Calculated properties

According to r²SCAN, paramontroseite vanadium dioxide has a density of states within about 0.4 eV of the Fermi energy of 0.416 states/eV per atom, a spin polarisation in the vicinity of the Fermi level of 99.93 % and a highest spin moment of any atom of 0.921 Bohr magnetons.

According to GGA-PBEsol, a neutral cobalt-on-iridium antisite defect in monoclinic Ir4Co in C2/m, monoclinic (30-atom host supercell) (remark: doubtful: it relaxed to a cell whose proportions differ from the given one's by over 8%) has a density of states within about 0.4 eV of the Fermi energy of 1.166 states/eV per atom, a spin polarisation in the vicinity of the Fermi level of -2.07 %, a net spin magnetic moment per cell of 8.886 Bohr magnetons and a highest spin moment of any atom of 1.183 Bohr magnetons.

According to r²SCAN, tetragonal BaSr3Ni2Bi2O12 in P-4m2, tetragonal has a density of states within about 0.4 eV of the Fermi energy of 0.131 states/eV per atom.

According to HSE, an yttrium-on-europium substitution in cubic EuPt4In in F-43m, cubic (sublattice concentration 1/4) has a density of states within about 0.4 eV of the Fermi energy of 0.374 states/eV per atom, a spin polarisation in the vicinity of the Fermi level of 16.32 %, a net spin magnetic moment per cell of 20.37 Bohr magnetons and a highest spin moment of any atom of 6.872 Bohr magnetons.

According to HSE, Mn4AlFeCo2C8 in C2 has a density of states within about 0.4 eV of the Fermi energy of 0.260 states/eV per atom and a spin polarisation in the vicinity of the Fermi level of 22.55 %.

At the rev-vdW-DF2 level, monoclinic SbAs3Te3 in Cm, monoclinic shows a density of states within about 0.4 eV of the Fermi energy of 0.178 states/eV per atom and an alloy formation enthalpy from the R-3m parent compounds Sb4Te3 and As4Te3 of 1.049 meV atom⁻¹.

According to r2SCAN+SOC, WMo5N6 in R32 has a density of states within about 0.4 eV of the Fermi energy of 0.552 states/eV per atom.

At the AM05 level, TaW2MoGe8 in Pm shows a density of states within about 0.4 eV of the Fermi energy of 0.312 states/eV per atom.